DFT results

clean AlN(10$\bar{1}$0) surface, surface Al atom (bonded to 3 N, and to Xe of the adsorbate; 0.1 Å below the adsorbate-free surface's top heavy atom) beside reacted XeF2 (split into Xe (on Al) and 2 × F (on Al)), surface coverage 1.08 nm⁻² by PBEsol ΔSCF on r²SCAN+rVV10 geometries (remark: its lab check passed, but had no case like this; other products may be lower) => XPS chemical shift of Al 2p3/2 from the substrate component 0.59 eV